Calculated properties

| crystal | symmetry | system | functional | remark | result |
|---|---|---|---|---|---|
| Sr3As4 | Fdd2 | As and Sr on each other's sites, charge: 0 | r2SCAN+rVV10 | ends as another defect, in which an exchanged atom lies far from the site that it was given | energy to exchange two nearby atoms 2.95 eV |
| Na₃OCl | Pm3̄m, No. 221 | O_{Cl} | r2SCAN with HSE06 band edges | - | emission width at 300 K (electron capture at charge 0) 0.66 eV |
| emplectite (BiCuS₂) | - | F_{S}, crystallographic site 4c, frac. coords. [0.38, 0.25, 0.68] | r2SCAN+rVV10 with HSE06 band edges | further charges may be stable | transition level above valence band (+1/0) 1.28 eV; transition level below conduction band (+1/0) 0.01 eV |
| CuBSeS | Cc, No. 9 | Be_{B} | HSE06 | - | transition level above valence band (0/-1) 0.07 eV; transition level below conduction band (0/-1) 2.31 eV |
| Fe₂BP₃O₁₂ | P6₃/m, No. 176 | Va_{P}×, P-rich regime | r2SCAN+U | - | unrelaxed formation energy 16.31 eV; change of net moment 1 μB |
| α-quartz silicon(IV) oxide | - | Zr_{Si} | r2SCAN | - | transition level above valence band (0/-1) 6.55 eV |
| δ-tantalum(III) nitride | - | dilute Pd solute | r2SCAN | it replaces Ta; with a chemical potential of -0.6 eV for the replaced atom | heat of solution from its element 0.28 eV |
| magnesium monosulfide | - | sulfur diffusion via vacancies, rock-salt, 2+ charge state | r2SCAN | not checked against measurements | migration barrier (one hop, over the shortest distance, 3.68 Å) 1.87 eV |
| Sr₃Tl₅ | Cmcm, No. 63 | (110) face, outermost layer half a plane of Tl, subsurface Tl | r2SCAN | - | outer atoms move out from slab middle (Tl) 0.00 Å |
| zircon-type ZrSiO₄ | - | Va_{Si} | r2SCAN | the host may rearrange around v_Si(-1); v_Si can rearrange into a lower defect | metastable transition level above valence band (-1/-2) 2.39 eV |
| MgZnO₂ | P3m1, No. 156 | Va_{O}×, 1a site (0, 0, 0.61), O-rich conditions | r2SCAN | - | defect formation energy 4.61 eV |
| ScAl₇N₈ | Cm, No. 8 | Tm_{Sc}, at the defect's most favorable μ limit | r2SCAN with HSE06 band edges | - | formation energy with Fermi level in mid gap 0.69 eV |
| Sr₂PtGa₃ | P6̄m2, No. 187 | (101̄0) face, outermost layer Ga (out of PtGa), subsurface half a plane of Ga and 2 Sr and, on the other side, outermost layer half a plane of Ga, subsurface Pt (out of PtGa) and 2 Sr | r2SCAN | - | mean surface energy 0.99 J/m²; mean tensile surface stress averaged over directions 0.7 N/m |
| MgGaN | P4/nmm, No. 129 | (001) face, outermost layer Mg, subsurface N | r2SCAN | - | surface energy 1.18 J/m² |
| GaAl(BO₃)₂ | R3̄, No. 148 | (011̄2) face, outermost layer half a plane of B₂O₂, subsurface 2 O, from the bulk band edges | r2SCAN | - | ionization potential 8.85 eV |
| LaBiCu2O2S2 | P4mm | Zr on La's site | r2SCAN with HSE06 band edges | - | transition level above valence band (+1/0) 1.42 eV; transition level below conduction band (+1/0) 0.00 eV |